Compound	Symmetry	Case	Functional	Remark	Formation energy [eV]
Hf2PdAg3	P4mm	neutral V_Hf (next to 9 Ag and 1 Pd), 24-atom cell, from the pure elements	HSE06 hybrid DFT	doubtful: it includes the strain energy of another functional's geometry	1.29